DFT results

1. InGaZnO₄ (amorphous), Zn atom (bonded to 5 O; 3.91 Å from the defect) at an O vacancy holding one H (charge +1; as H on metal; the missing O was bonded to 2 In and 1 Ga; nearest metals Ga at 1.8 Å, In at 2.2 Å, In at 3.0 Å, Ga at 3.7 Å and Ga at 3.7 Å): r²SCAN (remark: such values missed their lab check; a learned potential made the glass) nuclear quadrupole coupling constant C_Q of ⁶⁷Zn 14.9 MHz, EFG tensor asymmetry 0.69